MnCu$_4$In (P6$_3$mc, hexagonal), (10$\bar{1}$0) slab, 8.4 Å film by HSE06 => work function 4.3 eV
Ca$_2$Ir$_2$Ga (Immm, orthorhombic), (100) slab, 8.0 Å film by LDA => work function 3.5 eV